{"compound": "AgAu3", "space_group": "Cmmm", "method": "GGA-PBEsol", "lattice constant a [Å]": 4.053, "lattice constant b [Å]": 4.032, "lattice constant c [Å]": 8.267, "density [g/cm³]": 17.18, "mean distance to the nearest neighbour [Å]": 2.859, "mean distance from Ag to its 12 nearest neighbours [Å]": 2.872}
{"compound": "Nb2C", "space_group": "P-3m1", "system": "Ag substituting for Nb, 1 in 18", "method": "r²SCAN", "lattice constant a [Å]": 3.135, "lattice constant c [Å]": 4.974, "mean distance from the doped site to its 3 nearest neighbours [Å]": 2.415, "change in volume per atom [%]": 0.026}
{"compound": "perovskite strontium stannate", "space_group": "Pnma", "system": "magnesium-on-strontium substitution (Mg_Sr), 1 out of 8", "method": "r²SCAN", "lattice constant a [Å]": 5.684, "lattice constant b [Å]": 8.079, "lattice constant c [Å]": 5.671, "mean distance from the doped site to its 8 nearest neighbours [Å]": 2.604, "change in volume per atom [%]": -1.770}
{"compound": "In8As5Sb3", "space_group": "Pm", "method": "r²SCAN", "lattice constant a [Å]": 6.270, "lattice constant b [Å]": 4.438, "lattice constant c [Å]": 17.77}